manganese selenate (Cmcm, no. 63) ((001) biaxial strain, ε = -2.25%) was studied in r²SCAN, where its cell length a equals 5.448 angstrom, its lattice parameter b equals 8.163 angstrom, its lattice parameter c equals 6.949 angstrom, its ρ equals 4.254 g/cm^3, its average distance from each atom to its closest neighbor equals 1.724 angstrom and its smallest first-neighbour distance of oxygen equals 1.637 angstrom. When unstrained MnSeO4 (α, NiSO4 type, Cmcm) is measured, the density is 4.311 g/cm³ (X-ray density).